{"formula": "Be₂Co₄GaGe", "sg": "R3̄m", "xc": "PET-OMat-S (machine-learned potential)", "average volume per atom [Å³/atom]": 10}
{"formula": "HfZr2W3N6", "sg": "P3", "xc": "DFT-r2SCAN", "average volume per atom [Å³/atom]": 12}